DFT results

formula & space group & system & theory & remark & ²⁷Al isotropic hyperfine coupling constant [MHz] & b(²⁷Al) = (A$_{∥}$ − A$_{iso}$)/2 [MHz] \\
\hline
wurtzite AlN & P63mc & Sc on Al's site next to a vacancy of N, charge -2, spin 1/2, about C1 symmetry, nucleus: Al with 4 N at 1.85 to 1.90 Å, 5.28 Å from the atom with the most spin & DD-PBE0 on HSE06 geometries & the isotropic part lacks core polarization & 26.0 & 1.49 \\
α-Al2O3 & R-3c & Rh on Al's site, charge -3, spin 1/2, about C1 symmetry, nucleus: Al with 6 O at 1.77 to 2.04 Å, 3.02 Å from the atom with the most spin & HSE06 & this charge is never the stable one; the isotropic part lacks core polarization & 6.27 & 0.80 \\